crystal & space group & case & method & frequency of the lowest Γ-point optical mode (negative values denote imaginary frequencies) [cm^-1] \\
\hline
Ag2ZnPbTe4 & I-4 & - & r²SCAN & 29.05 \\
La2SeF2Cl2 & R-3m & +1.2% uniaxial strain along [1-100] & PET-MAD-S 1.6+D3(BJ) (machine-learned potential) & 52.07 \\
Ti$_{3}$Ir$_{2}$NiInAl$_{2}$ & Amm2 & - & PBEsol & 92.95 \\
ordered PdAl$_{0.5}$Ga$_{0.5}$ & P4/mmm & - & PET-OMat-S (machine-learned potential) & 74.26 \\